Computed values

H in an interstitial position (H_i) in As2 Be1 Ge1 Si2 (space group Cmc21) was studied in r²SCAN, against HSE06's band edges, where its defect's donor level, below the conduction-band bottom equals 0.88 eV, its defect's acceptor level, above the valence-band top equals 0.34 eV, its defect's deepest level, from the nearer band edge equals 0.34 eV and its formation energy of interstitial H⁺ at the valence-band top equals 1.63 eV.
Substitutional Ca on the Dy site (Ca_Dy) in Dy9 F11 H4 O15 Pr6 (space group Cm) was studied in r²SCAN, against HSE06's band edges (remark: 4f levels left out), where its defect's donor level, below the conduction-band bottom equals 2.41 eV, its defect's deepest level, from the nearer band edge equals 2.41 eV and its defect's acceptor level, above the valence-band top equals 2.58 eV.
Substitutional Te on the I site (Te_I) in Br2 Ge3 I4 (space group Fdd2) was studied in r²SCAN+rVV10, against HSE06's band edges, where its defect's donor level, below the conduction-band bottom equals 2.39 eV, its dopant acceptor level above the valence-band top equals 0.55 eV and its defect's deepest level, from the nearer band edge equals 0.55 eV.
H in an interstitial position (H_i) in Al2 As1 Sb1 (space group Pmm2) was studied in r²SCAN+rVV10, against HSE06's band edges, where its defect's donor level, below the conduction-band bottom equals 1.07 eV, its defect's acceptor level, above the valence-band top equals 0.11 eV, its defect's deepest level, from the nearer band edge equals 0.11 eV and its formation energy of interstitial H⁺ at the valence-band top equals 1.62 eV.
Substitutional Te on the I site (Te_I) in Al2 Br1 I2 P1 (space group I-4) was studied in r²SCAN, against HSE06's band edges, where its defect's donor level, below the conduction-band bottom equals 2.70 eV, its defect's acceptor level, above the valence-band top equals 1.03 eV, its defect's deepest level, from the nearer band edge equals 1.03 eV, its peak of the defect's emission equals 1.54 eV and its defect's classical barrier to capture equals 1.59 eV.
H in an interstitial position (H_i) in irarsite (IrAsS) (space group P213) was studied in r²SCAN+rVV10, against HSE06's band edges, where its defect's donor level, below the conduction-band bottom equals 0.60 eV, its defect's acceptor level, above the valence-band top equals 1.83 eV, its defect's deepest level, from the nearer band edge equals 0.60 eV and its formation energy of interstitial H⁺ at the valence-band top equals 0.63 eV.
Within r²SCAN, against HSE06's band edges, substitutional Sn on the Sb site (Sn_Sb) in Bi1 O3 Sb1 (space group Pna21) is found to have a defect's donor level, below the conduction-band bottom of 1.91 eV, a defect's acceptor level, above the valence-band top of 1.52 eV and a defect's deepest level, from the nearer band edge of 1.52 eV.
Within r²SCAN, against HSE06's band edges, substitutional Ni on the Cu site (Ni_Cu) in Cu4 Li6 Mg1 S20 Si5 Zn4 (space group I-4) is found to have a defect's donor level, below the conduction-band bottom of 2.64 eV, a defect's acceptor level, above the valence-band top of 2.72 eV, a defect's deepest level, from the nearer band edge of 0.95 eV, a peak energy of the acceptor's emission of 2.35 eV and a defect's classical barrier to capture of 4.89 eV.
Ag in an interstitial position (Ag_i) in beryllium aluminium oxide (BeAl2O4) (space group Fd-3m) was studied in r²SCAN, against HSE06's band edges, where its defect's donor level, below the conduction-band bottom equals 1.74 eV, its defect's acceptor level, above the valence-band top equals 7.56 eV and its defect's deepest level, from the nearer band edge equals 1.74 eV.
Within r²SCAN, against HSE06's band edges, interstitial H in K3Ag3Bi2 (space group R-3m) is found to have a defect's donor level, below the conduction-band bottom of 0.58 eV, a defect's acceptor level, above the valence-band top of 0.95 eV, a defect's deepest level, from the nearer band edge of 0.58 eV and a formation energy of interstitial H⁺ at the valence-band top of 0.75 eV.
Within r²SCAN, against HSE06's band edges, Ge on Zn's site in Cs2Zn3S4 (space group Ibam) is found to have a defect's donor level, below the conduction-band bottom of 2.36 eV, a defect's acceptor level, above the valence-band top of 3.22 eV and a defect's deepest level, from the nearer band edge of 1.63 eV.
Within r²SCAN, against HSE06's band edges, Cl in an interstitial position (Cl_i) in Bi2 Ge1 O8 Te1 (space group C2) is found to have a defect's donor level, below the conduction-band bottom of 2.40 eV, a defect's deepest level, from the nearer band edge of 1.33 eV and a defect's acceptor level, above the valence-band top of 1.33 eV.
Na on Ca's site in Ba4Sr4Ca4H5F19 (space group P-42m) was studied in r²SCAN, against HSE06's band edges, where its defect's donor level, below the conduction-band bottom equals 2.26 eV, its defect's acceptor level, above the valence-band top equals 2.50 eV and its defect's deepest level, from the nearer band edge equals 2.26 eV.
Within r²SCAN+rVV10, against HSE06's band edges, H in an interstitial position (H_i) in As2 Be1 Si1 (space group Pmc21) is found to have a defect's donor level, below the conduction-band bottom of 0.65 eV, a defect's acceptor level, above the valence-band top of 0.56 eV, a defect's deepest level, from the nearer band edge of 0.56 eV and a formation energy of interstitial H⁺ at the valence-band top of 1.54 eV.
Ge on As's site in Cs3Ta2As4O12Cl (space group P-1) was studied in r²SCAN, against HSE06's band edges, where its defect's donor level, below the conduction-band bottom equals 2.18 eV, its defect's acceptor level, above the valence-band top equals 2.27 eV and its defect's deepest level, from the nearer band edge equals 2.18 eV.
Within r²SCAN+rVV10, against HSE06's band edges, substitutional As on the Se site (As_Se) in lead diselenite (PbSe2O5) (space group P21/c) is found to have a defect's donor level, below the conduction-band bottom of 3.07 eV, a defect's acceptor level, above the valence-band top of 1.41 eV and a defect's deepest level, from the nearer band edge of 1.41 eV.